Simulation summary

Task: estimate the GGA-PBE result for Nb₂MnSi₆ (space group C222) ((001) biaxial strain, ε = +3%).
Answer: net magnetization 0.11 μB/atom

Task: estimate the DFT-LDA result for Ta2CrC2 (space group R-3m).
Answer: net magnetization 0.26 μB/atom

Task: estimate the GGA-PBE result for mawbyite (H₂PbFe₂As₂O₁₀) (spins antiparallel between neighbouring (110) planes).
Answer: net magnetization 0.00 μB/atom

Task: estimate the PBE+U result for Cs2RbMnO3 (space group P212121).
Answer: net magnetization 0.00 μB/atom

Q: What does r²SCAN give for Pb2ZrMnO6 (space group P4mm)?
A: The net magnetization is 0.30 μB/atom.

Q: What does DFT-LDA give for MoVS₂Se₂ (space group P3m1)?
A: The net magnetization is 0.08 μB/atom.

Task: estimate the r²SCAN+rVV10 result for FeS (space group P-62c).
Answer: net magnetization 1.00 μB/atom

Task: estimate the DFT-LDA result for Cd2Mn3O8 (space group C2/m) (-3% biaxial strain in the (010) plane).
Answer: net magnetization 0.69 μB/atom

Q: What does DFT-LDA give for Sn₂FeNbO₆ (space group P4/mmm)?
A: The net magnetization is 0.26 μB/atom.

Q: What does r²SCAN give for BiVS₄ (space group P-6m2)?
A: The net magnetization is 0.17 μB/atom.

Task: estimate the HSEsol result for a 2D form of MnTiCl₆.
Answer: net magnetization 0.62 μB/atom

Task: estimate the GGA-PBE result for Zr2VRu3Si3 (space group Amm2).
Answer: net magnetization 0.15 μB/atom

Task: estimate the GGA-PBE result for B2 CoFe (space group Pm-3m).
Answer: net magnetization 2.28 μB/atom
When it is measured, the saturation moment per atom is 2.5 μB (ordered CsCl type, 298 K, atomically ordered, approximate value).

Q: What does PBE+U give for EuFe₄Pt₄Al₄ (space group I4/mmm)?
A: The net magnetization is 0.21 μB/atom.

Task: estimate the r²SCAN result for K2VSi2O7 (space group C2/c).
Answer: net magnetization 0.08 μB/atom

Task: estimate the r²SCAN result for CoMo₃ (space group R-3m) (remark: not the ground state).
Answer: net magnetization 0.00 μB/atom

Q: What does DFT-LDA give for MnPtSe₂ (space group P-3m1) (constrained to the MnPtTe₂ lattice)?
A: The net magnetization is 0.00 μB/atom.

Task: estimate the LAK result for ThCr2Si2-type BaCo2As2 (space group I4/mmm) (spins alternating (001) planes).
Answer: net magnetization 0.00 μB/atom

Task: estimate the GGA-PBEsol result for stranskiite (CuZn₂As₂O₈) ((010) biaxial strain, ε = +2.25%).
Answer: net magnetization 0.08 μB/atom

Task: estimate the GGA-PBEsol result for Ni₇Au (space group Fm-3m) (remark: doubtful).
Answer: net magnetization 0.50 μB/atom

Task: estimate the GGA-PBE result for Co₅Pt₃Pd₂ (space group P2/m) (FM state).
Answer: net magnetization 1.09 μB/atom

Task: estimate the DFT-LDA result for MnO (space group P42/mmc) (on the lattice of CuO).
Answer: net magnetization 1.48 μB/atom

Q: What does DFT-LDA give for MnMg2In (space group Fm-3m)?
A: The net magnetization is 0.98 μB/atom.

Q: What does DFT-LDA give for CeOTe (space group P3m1)?
A: The net magnetization is 0.02 μB/atom.